Mg-Ta co-doped m-Hf0.5Zr0.5O2 (P21/c), 6.25 cat% Mg and 12.5 cat% Ta, fully relaxed, single Hf13Zr13Ta4Mg2O64 SQS / r2SCAN+rVV10 / effective coordination number of Ta: 6.3 / average bond length l_av of Ta: 2.032 angstrom / effective coordination number of Hf: 6.7 / average bond length l_av of Hf: 2.123 angstrom / effective coordination number of Zr: 6.7 / average bond length l_av of Zr: 2.134 angstrom